We ran HISS on an O vacancy defect near the interface of an amorphous Al2O3 film with a β-Ga2O3(-201) substrate (6.0 Å into the β-Ga2O3 layer from interface 1, site with 4 gallium neighbours) (remark: one site in one model; the same calculation in HSE06 missed its lab check) and found that its ε(+2/0) above the β-Ga2O3 valence band maximum is 3.96 eV.
We ran HISS on the oxygen vacancy with an added hydrogen atom near the interface of amorphous SiO2 deposited on β-Ga2O3(-201) (distance into β-Ga2O3 from interface 1: 1.0 Å) (remark: one site in one model; a metastable level in HSE06; the same calculation in HSE06 missed its lab check) and found that its ε(0/-1) above the β-Ga2O3 valence band maximum is 5.06 eV.